Computed values

Within LDA on r²SCAN+rVV10 geometries, a free-standing Hf0.5Zr0.5O2 slab (parent phase: monoclinic P21/c, orientation: (001), cation layers: 6) (Hf and Zr in alternate planes, 2×1 cell, bare, doped with 1 Zn for Hf and 1 O vacancy per 53 Å² cell, dopants in the outermost cation layer at the face with the lower vacuum level before doping) (remark: not checked against measurements) is found to have a solution energy, taking up wurtzite ZnO and giving off monoclinic HfO2 of -0.456 eV per Zn and a vacuum-level step of the doped film minus that of the undoped film (each as the originally higher-level face minus the other) of 0.04 eV.